compound & space group & method & result \\
\hline
AgMg2WO6 & P21/c & DFT (r2SCAN) & stiffness coefficient c11 250 GPa; stiffness coefficient c12 115 GPa; stiffness coefficient c13 83.0 GPa; stiffness coefficient c22 299 GPa; stiffness coefficient c23 90.1 GPa; stiffness coefficient c33 163 GPa \\
C14 Laves phase GdOs2 & - & DFT (r2SCAN) & stiffness coefficient c11 285 GPa; stiffness coefficient c12 195 GPa; stiffness coefficient c13 178 GPa; stiffness coefficient c33 277 GPa; stiffness coefficient c44 53.3 GPa \\
TiTaRh & No. 63 & DFT (r2SCAN) & stiffness coefficient c11 273 GPa; stiffness coefficient c12 162 GPa; stiffness coefficient c13 177 GPa; stiffness coefficient c22 296 GPa; stiffness coefficient c23 133 GPa; stiffness coefficient c33 319 GPa \\
KBiP2S6 & No. 4 & DFT (r2SCAN) & stiffness coefficient c46 1.6 GPa \\
CaCoP2O7 & No. 2 & r2SCAN+U & stiffness coefficient c24 -5.3 GPa; stiffness coefficient c25 2.2 GPa; stiffness coefficient c26 -6.4 GPa; stiffness coefficient c34 3.8 GPa; stiffness coefficient c35 14.1 GPa; stiffness coefficient c36 9.0 GPa \\
C12H12Cu3N8 & P-1 & r2SCAN+rVV10 & stiffness coefficient c11 24.2 GPa; stiffness coefficient c12 11.8 GPa; stiffness coefficient c13 30.3 GPa; stiffness coefficient c22 20.8 GPa; stiffness coefficient c23 13.4 GPa; stiffness coefficient c33 120 GPa \\
triclinic WO3 & P-1 & DFT (r2SCAN) & stiffness coefficient c11 135 GPa; stiffness coefficient c12 30.8 GPa; stiffness coefficient c13 18.2 GPa; stiffness coefficient c22 76.5 GPa; stiffness coefficient c23 30.5 GPa; stiffness coefficient c33 94.1 GPa \\
ZrSnSe2S2 & No. 31 & r2SCAN+rVV10 & stiffness coefficient c44 7.4 GPa; stiffness coefficient c55 8.4 GPa; stiffness coefficient c66 33.4 GPa \\
CsTlHg2Se4 & No. 23 & r2SCAN+rVV10 & stiffness coefficient c44 5.2 GPa; stiffness coefficient c55 9.0 GPa; stiffness coefficient c66 13.7 GPa \\
Cu4AuAl & C2/m & DFT (r2SCAN) & stiffness coefficient c11 232 GPa; stiffness coefficient c12 125 GPa; stiffness coefficient c13 106 GPa; stiffness coefficient c22 229 GPa; stiffness coefficient c23 106 GPa; stiffness coefficient c33 252 GPa \\
LiBa2Si3 & No. 70 & DFT (r2SCAN) & stiffness coefficient c44 28.0 GPa; stiffness coefficient c55 28.7 GPa; stiffness coefficient c66 37.8 GPa \\
IrPdZn6 & No. 25 & DFT (r2SCAN) & stiffness coefficient c11 253 GPa; stiffness coefficient c12 89.7 GPa; stiffness coefficient c13 104 GPa; stiffness coefficient c22 249 GPa; stiffness coefficient c23 98.3 GPa; stiffness coefficient c33 193 GPa \\